DFT results

crystal & symmetry & case & theory & result & observed \\
\hline
Na2SeS4 (001) surface & P21/c & - & r2SCAN+rVV10 & semilocal ionisation energy 5.25 eV; semilocal electron affinity 3.82 eV & - \\
Sr3Fe2O6 & R-3c & - & r2SCAN+U & volume 13 Å³ per atom & - \\
CABB & Fm-3m & V_Br^{×} & r2SCAN+rVV10 & change of the net moment by a vacancy 1 μB & - \\
Ge4Si4B9As8N9 & P3m1 & - & r2SCANh & net magnetic moment 0.0 μB per atom & - \\
Ba3MgCdAs2Se2 & R3m & V_Se^{×} & r2SCAN+rVV10 & change of the net moment by a vacancy 1.01 μB & - \\
BaCu2Si (0001) surface & P63/mmc & - & DFT-r2SCAN & work function 2.2 eV & - \\
Pb3Ir4O14 & R-3m & V_O^{×}, O-rich limit & DFT-r2SCAN & formation energy -0.3 eV & - \\
Li2AcInSe4 & I-42m & - & DFT-r2SCAN & binding energy of a hydrogen-like donor 54.1 meV; orbital radius of a hydrogen-like donor 9.1 Å; static permittivity that screens a point charge 14.8 & - \\
La3AlN & P63/mmc & (10-12) surface & DFT-r2SCAN & surface energy 1.0 J/m² & - \\
NaHf2Ta2Al13Si (001) surface & P4/nmm & - & DFT-r2SCAN & surface energy 0.3 J/m² & - \\
AlSi2Te & P-3m1 & - & r2SCAN+D4 & shear modulus 25 GPa; Young's modulus 62 GPa & - \\
Pb2ZrO6 & Pbcn & - & DFT-r2SCAN & shear modulus 57 GPa; Young's modulus 150 GPa & - \\
Sr3Ni6As2P4 & Immm & - & DFT-r2SCAN & shear modulus 40 GPa; Young's modulus 101 GPa & - \\
hafnium monocarbide & P63/mmc & - & DFT-r2SCAN & volume 13 Å³ per atom & - \\
Hf3TaMo4C8 & P63/mmc & compare: mixture & DFT-PBEsol & volume in PBEsol 10.84 Å³ per atom; formation energy in PBEsol -0.555 eV per atom & - \\
B2 ruthenium monosilicide & - & - & r2SCAN+rVV10 & density 8.72 g/cm³; energy above competing phases -74 meV/atom; cohesive energy 6.42 eV/atom; states at Fermi level 0.12 per eV per atom & density 8.5 g/cm³ (β, B2) \\